transition-state theory on ωB97M-V//r²SCAN+rVV10 gives the reaction O-H* + InCp → O-In* + CpH (InCp = (cyclopentadienyl)indium) at a full inhibitor layer of (dimethylamino)trimethylsilane (bound by SiMe3(NMe2) + H* → SiC3H9* + C2H7N; 2.5 per nm²) on amorphous HfO2 with 6.7 OH/nm² (surface cell area 1.19 nm², p = 10 Pa) (remark: not checked against measurements; one patch of a glass that a learned potential made; with estimated vibrations) an Arrhenius activation energy of the surface reaction starting from the adsorbed state at 250 °C of 1.28 eV, a log10 of the first-order rate constant for reaction of the adsorbed species, in s⁻¹, at 250 °C of 0.2, a log10 of the rate constant of the reverse reaction in s⁻¹ at 250 °C of 2.3, an Arrhenius activation energy for desorption of the gaseous product at 250 °C of 0.48 eV, a log10 of the desorption rate constant of the gaseous product in s⁻¹ at 250 °C of 11.3 and a log10 of the reaction probability at 250 °C of -9.6.
transition-state theory on HSE06-D3(BJ)//r²SCAN+rVV10 predicts that the reaction Mo(CO)2(NO)* + H2 → MoH(CO)2(NO)* + H* (with that H on an atom that held the fragment) on amorphous SiO2 with 4.1 OH per nm², carrying the product of O-H* + Mo(MeCp)(CO)2(NO) → O-Mo(CO)2(NO)* + MeCpH (1.45 nm² cell, gas at 10 Pa) (remark: not checked against measurements; one patch of a glass that a learned potential made; the slab has a lower form; with estimated vibrations) has a log10 of the first-order rate constant for reaction of the adsorbed species, in s⁻¹, at 250 °C of 4.6.
transition-state theory on optB88-vdW//r²SCAN+rVV10 predicts that the reaction [C4H9S]* + InMe3 → Me* + [C4H9S]InMe2 (InMe3 = trimethylindium) at a full inhibitor layer of butanethiol (bound by BuSH → C4H9S* + ½ H2; 5.6 per nm²) on clean TiN(100) (surface cell area 1.78 nm², p = 10 Pa) (remark: not checked against measurements; from a constrained structure, not a true saddle; in the adsorbed product the ligand only bridges to the surface; its electronic state is in doubt; other bonds change too; the constraint may raise the top; the reference layer relaxed to a lower form; with estimated vibrations) has a log10 of the net rate per site in s⁻¹ at 150 °C, ignoring competing reactions of -21.2, a log10 of the net rate per site in s⁻¹ at 250 °C, ignoring competing reactions of -17.4 and a log10 of the net rate per site in s⁻¹ at 350 °C, ignoring competing reactions of -14.8.
transition-state theory on rev-vdW-DF2//r²SCAN+rVV10 gives the reaction [C6H5FN]* + HfCl4 → Cl* + [C6H5FN]HfCl3* at a full inhibitor layer of FC6H4NH2 (bound by FC6H4NH2 → C6H5NF* + ½ H2; 2.7 per nm²) on clean (110) surface of tungsten (surface cell area 1.48 nm², p = 10 Pa) (remark: not checked against measurements; an unconfirmed saddle; other bonds change too; the product can fall back, so it assumes a further step that takes 1 s; the true top may be higher; with estimated vibrations) a log10 of the net rate per site in s⁻¹ at 150 °C, ignoring competing reactions of 4.2.